Calculated properties

zinc blende BN, pair made of B-site C and N-site O (C_{B}–O_{N}), charge +1, spin 1/2, about C3v symmetry, nucleus: B with 4 N at 1.55 to 1.60 Å, 2.57 Å from the atom with the most spin, mean of 6 alike | HSE (remark: in a test radical the isotropic part was over 25% off the all-electron value) | isotropic ¹¹B hyperfine coupling a: 5.73 MHz | axial ¹¹B hyperfine coupling b (A∥ = a + 2b): 1.39 MHz